According to BEEF-vdW, the (110) face of Ta2Ru3Al [P4/mmm] (8.8 Å thick) (remark: doubtful: it includes the strain energy of another functional's geometry) has a specific surface energy of 2.23 J/m^2.
According to HSE06 hybrid DFT, the (110) face of ordered Rb0.8K0.2I [I4/mmm] (14.5 Å thick) has a specific surface energy of 0.08 J/m^2.